Calculated properties

Compound & Space group & System & Theory & Remark & Result \\
\hline
Ag-Cu-Sn compound AgCu$_2$Sn$_4$ & - & film, in (10$\bar{1}$1) orientation,, about 7 Å thick (on the ordered crystal's own axes), with In for the outermost Sn & GGA-PBEsol & doubtful & N(E) within ~0.2 eV of E$_F$ 0.535 states/eV per atom \\
cobalt aluminum silicide Co$_3$Al$_3$Si & #166 & neutral Si self-interstitial ($\mathrm{Si_{i}}$), 28-atom cell & r²SCAN & - & N(E) within ~0.4 eV of E$_F$ 0.371 states/eV per atom; spin polarization around the Fermi energy 6.70 %; largest atomic spin magnetic moment 0.699 μ_B \\
La-Ag-Al compound LaAg$_6$Al$_6$ & #12 & neutral Al on the Ag site ($\mathrm{Al_{Ag}}$) (site 1 of 3), 26-atom cell & HSE12s & - & N(E) within ~0.4 eV of E$_F$ 0.280 states/eV per atom \\
Mg-Nb-Pt compound MgNbPt$_2$ & #123 & (110)-oriented surface, 4.0 Å film & r²SCAN & - & workfunction 4.33 eV \\
GaAlB$_2$N$_4$ & #156 & - & vdW-DF3-opt2 & - & ΔH$_f$ -0.86 eV atom⁻¹ \\
La2IrPt3Si4 & P-4m2 & - & TM & - & N(E) within ~0.4 eV of E$_F$ 0.489 states/eV per atom \\
KGaPo2 & I4/mcm & (100) surface, 8.7 Å film & HSE12 & - & EA 3.48 eV \\
aluminium niobate (AlNbO$_4$) & #13 & neutral Al-site vacancy ($\mathrm{V_{Al}}$), 48-atom cell & r²SCAN & - & M$_{tot}$ per cell 3 μ_B; largest atomic spin magnetic moment 0.602 μ_B \\
molybdenum vanadium carbide MoVC$_2$ & #164 & (10$\bar{1}$0)-oriented surface, 5.0 Å film & PBEsol+DMFT & - & maximum PM-phase persistent d-shell moment 0.156 μ_B; largest unscreened (instantaneous) d-shell local moment 1.760 μ_B; quasiparticle mass enhancement 1.170 \\
UAsTe & #129 & (100)-oriented surface, 6.1 Å film & GGA-PBEsol & - & N(E) within ~0.2 eV of E$_F$ 2.274 states/eV per atom; spin polarization around the Fermi energy 99.41 %; largest atomic spin magnetic moment 2.236 μ_B \\
Mn-Cu-Ga compound MnCu$_2$Ga & #225 & - & PBEsol+DMFT & - & maximum PM-phase persistent d-shell moment 3.346 μ_B; largest unscreened (instantaneous) d-shell local moment 3.517 μ_B \\
barium rhodium germanide BaRh$_3$Ge$_2$ & #191 & - & r²SCAN & - & elastic tensor component C$_{44}$ 74.29 GPa; Poisson's ratio (Hill) 0.274; speed of sound (longitudinal, polycrystalline) 5.096 km s⁻¹; isotropic aggregate V$_S$ 2.844 km s⁻¹; Debye temperature derived from elastic moduli 357.8 K \\
Hf2TiNbN4 & R3m & - & r²SCAN & - & N(E) within ~0.2 eV of E$_F$ 0.344 states/eV per atom \\
Ti-Ta-Mo compound Ti$_3$TaMo$_8$ & #71 & - & GGA-PBEsol & - & N(E) within ~0.4 eV of E$_F$ 0.753 states/eV per atom \\
Pb4SnS2Se3 & Cm & (010) surface, 4.2 Å film & PET-OMat-S (machine-learned potential) & - & specific surface energy 0.16 J/m² \\
W-Al compound WAl$_3$ & #25 & neutral W on the Al site ($\mathrm{W_{Al}}$) (site 2 of 3), 32-atom cell & r²SCAN & - & average outward displacement of the defect's nearest neighbors -0.002 Å; maximum host-atom displacement 0.060 Å \\
Ru-Rh-Pt compound Ru$_5$RhPt$_2$ & #156 & (11$\bar{2}$0)-oriented surface, 6.8 Å film & HSE & - & calculated E$_g$ 0.00 eV \\
Zn2SSe & Pmc21 & neutral Zn vacancy (site 1 of 4), 32-atom cell & r²SCAN & doubtful: the moment doesn't fit the electron count, so bands are partly filled on this k-mesh & M$_{tot}$ per cell 1.602 μ_B; largest atomic spin magnetic moment 0.257 μ_B \\
Y-Rh compound Y$_7$Rh$_3$ & #186 & - & vdW-DF2 & - & N(E) within ~0.4 eV of E$_F$ 1.090 states/eV per atom \\
CsCl-type CaHg & - & Ag-for-Hg substitution ($\mathrm{Ag_{Hg}}$), 1 in 16 & GGA-PBEsol & - & N(E) within ~0.4 eV of E$_F$ 0.593 states/eV per atom \\
Cu2HgGeSe3Te & Amm2 & - & GGA-PBEsol & - & calculated E$_g$ 0.00 eV \\
SrZnBiH & P3m1 & (11-20) surface, 9.0 Å film & r2SCAN+D4 & - & specific surface energy 0.65 J/m² \\
strontium silver oxide Sr$_5$AgO$_6$ & #12 & - & r²SCAN & - & volume 16.5 Å³/atom \\
Pt$_3$GeBi$_5$ & #157 & (10$\bar{1}$0)-oriented surface, 5.7 Å film & HSE & doubtful & N(E) within ~0.2 eV of E$_F$ 0.543 states/eV per atom \\